Formula	Space group	System	Method	Remark	Lowest of the three local vibrational mode energies of Br (host atoms fixed) [meV]	Br vibrational energy ħω (middle of three modes, frozen host lattice) [meV]	Energy of the highest of the three local vibrational modes of Br in a frozen host lattice [meV]
IrAl	No. 221	Br bound to the Al vacancy, Br next to 8 Ir and 6 Al	r2SCAN	the real crystal is probably full of vacancies, unlike this ideal one	20	20	20